Calculated properties

formula	space group	functional	elastic stiffness c44 [GPa]	Poisson's ratio (Hill)	longitudinal sound speed in the polycrystalline material [km/s]	shear sound speed (polycrystalline) [km/s]	Debye temperature from elastic constants [K]
MoPd6Zn	No. 123	MACE-MPA-0 (machine-learned potential)	98.20	0.309	5.044	2.653	356.9